First-principles data

[r²SCAN] La8Ti3W13O51 (P3m1): ΔHf = -2.8 eV atom⁻¹
[r²SCAN+U] BaMoO4 (P21/c, #14): ΔHf = -2.6 eV atom⁻¹ [experiment: BaMoO4 (I41/a): formation enthalpy = -373.8 kcal/mol (298 K)]
[r²SCAN] YCuTe2 (P3m1): ΔHf = -1.1 eV atom⁻¹
[r²SCAN] tetragonal BaC2 (I4/mmm): ΔHf = -0.1 eV atom⁻¹ [experiment: formation enthalpy = -18 kcal/mol (298 K)]
[HSE06] CuHgAlTe3 (P2221, #17): ΔHf = -0.4 eV atom⁻¹
[r²SCAN] AgCu2VSe4 (P-42m): ΔHf = -0.5 eV atom⁻¹
[r²SCAN] ScOF (P21/m): ΔHf = -4.0 eV atom⁻¹
[r²SCAN] CaCdS2 (P3m1, #156): ΔHf = -1.5 eV atom⁻¹